Simulation summary

| crystal | symmetry | system | method | remark | result |
|---|---|---|---|---|---|
| ordered Mg0.25Zn0.75S | P-43m | under biaxial strain of -1.5% in the (001) plane | LDA | - | energy relative to the unstrained cell 2.454 meV/atom; mean in-plane stress, positive in tension -1.335 GPa |
| alpha′-Ag3In | Pm-3m | +3.6% shear strain between [110] and [001] | HSE06 | doubtful | energy relative to the unstrained cell 3.920 meV/atom |
| ordered Ga0.75Al0.25P0.25Sb0.75 | Cm | under biaxial strain of -2% in the (010) plane | r2SCAN | - | energy relative to the unstrained cell 8.975 meV/atom; mean in-plane stress, positive in tension -2.743 GPa |
| Mg4SnSe2Te3 | R3m | biaxially strained by +2% in the (0001) plane, cell otherwise fixed | r2SCAN | - | energy relative to the unstrained cell 7.536 meV/atom; mean in-plane stress, positive in tension 2.296 GPa |
| KYS2 | R-3m | under biaxial strain of +1% in the (11-20) plane | PET-OMAD-S (machine-learned potential) | - | energy relative to the unstrained cell 1.444 meV/atom; mean in-plane stress, positive in tension 0.923 GPa |
| YSF | Pnma | -2% biaxial strain in the (001) plane | r2SCAN+D3(BJ) | - | energy relative to the unstrained cell 6.257 meV/atom; mean in-plane stress, positive in tension -2.591 GPa |
| zincblende cadmium sulfide | F-43m | +1.5% [111] uniaxial strain | PET-OMAD-S (machine-learned potential) | - | energy relative to the unstrained cell 1.173 meV/atom; uniaxial stress, positive in tension 1.017 GPa |
| dihafnium sulfide | P6_3/mmc | -1.2% [11-20] uniaxial strain | optPBE-vdW | - | energy relative to the unstrained cell 1.380 meV/atom; uniaxial stress, positive in tension -1.834 GPa |
| HgBe3S2Se2 | Pmm2 | +1.6% biaxial strain in the (001) plane | r2SCAN | - | energy relative to the unstrained cell 3.317 meV/atom; mean in-plane stress, positive in tension 1.776 GPa |
| bismuthinite (bismuth sulfide) | - | sheared by +3.6% between the [010] and [100] axes | PET-OMat-S+D3(BJ) (machine-learned potential) | - | energy relative to the unstrained cell 1.910 meV/atom; shear stress 0.598 GPa |
| niobium diphosphide | C2/m | +1.2% [010] uniaxial strain | PET-OMat-S (machine-learned potential) | - | energy relative to the unstrained cell 1.381 meV/atom; uniaxial stress, positive in tension 2.236 GPa |
| LiScC | F-43m | -2% [111] uniaxial strain | PET-OMat-S (machine-learned potential) | - | energy relative to the unstrained cell 1.923 meV/atom; uniaxial stress, positive in tension -2.432 GPa |